Computed values

According to r2SCAN, calcium magnesium silicide (P4/nmm) has a Mg–Si nearest-neighbor distance of 2.76 Å and a Ca–Si nearest-neighbor distance of 3.09 Å. At the r2SCAN+U shifted to the HSE06 gap level, Lu2V2O7 (P1) shows an E_onset (direct absorption, α = 10/μm) of 1.84 eV and a theoretical maximum power conversion efficiency of a 0.5 μm thick solar cell from direct absorption of 23.1 %.